Calculated properties

Crystal & Symmetry & Theory & N(E) within ~0.4 eV of E$_F$ [states/eV per atom] & Hill shear modulus [GPa] & Modulus of elasticity (Hill average) [GPa] & Frequency of the highest optical mode at Γ in the computed cell [cm-1] & Hill-averaged Poisson ratio & Speed of sound (longitudinal, polycrystalline) [km s⁻¹] \\
\hline
MoReO$_6$ & No. 129 & DFT-PBE & 0.175 & 91.38 & 232.3 & 975.0 & 0.271 & 7.150 \\